Simulation summary

- GeScSbSe [P3m1]: r²SCAN+D3(BJ) calculated E_gap 0.46 eV
- LaLuZrGa₂ [I-4m2], at 8 GPa: hybrid DFT (HSE06) lowest zone-center optical phonon frequency (negative if imaginary) 90.03 cm-1
- Ba₄Zn [I4/m]: PET-OMAD-S (machine-learned potential) heat of formation -0.04 eV/atom
- TaNbMo [Imma]: OFR2 electronic density of states near the Fermi level (within about 0.2 eV) 0.459 states/eV per atom
- ordered HgS₀.₆Te₀.₄ [I-4m2]: DFT (r2SCAN) heat of formation -0.19 eV/atom
- VP₂ (vanadium diphosphide) [C2/m], +1.6% uniaxial strain along [001]: DFT (PBEsol) lowest zone-center optical phonon frequency (negative if imaginary) 220.6 cm-1
- CsKLi₂ZrSe₄ [P2]: hybrid DFT (HSE06) calculated E_gap 3.41 eV
- stannite Cu₂ZnGeTe₄: MACE-MPA-0 (machine-learned potential) (remark: without LO-TO splitting) top zone-centre optical mode 199 cm-1
- Cd3ZnTe4 [Amm2]: hybrid DFT (HSE06) calculated E_gap 1.55 eV
- HgSc₂SeTe₃ [P1]: hybrid DFT (HSE06) calculated E_gap 1.73 eV
- TaNbRu₃ [Cmcm]: SCAN+rVV10 cell volume per atom 15.4 Å³ per atom
- CsKLi2O2 [Cm]: MACE-MPA-0 (machine-learned potential) lowest zone-center optical phonon frequency (negative if imaginary) 40.20 cm-1